According to r2SCAN+rVV10, the reaction HI(g) → I(surface) + 1/2 H2(g) on Cu(111) slab, initially bare, with I surface coverage of 6.1 atoms per square nanometre (in-plane supercell area: 0.66 nm2) (remark: this method missed its lab check) has a mean reaction energy (from zero up to this coverage) of -2.02 eV. According to DFT (r2SCAN), an O atom (bonded to 1 In, 1 Ga and 1 Zn; 3.38 Å from the defect) at interstitial H (charge -1; as H on metal; nearest metals In at 1.9 Å, In at 2.0 Å, Ga at 2.8 Å, Ga at 3.0 Å and In at 3.5 Å) in amorphous oxide with a metal composition of In:Ga:Zn = 3:2:1 (remark: such values missed their lab check; a learned potential made the glass; the structure isn't a minimum in HSE06; usually not the lowest form at this charge; the sign means little, as η is near 1) has a quadrupole coupling C_Q of ¹⁷O of -5.12 MHz and a field-gradient asymmetry η of 0.90.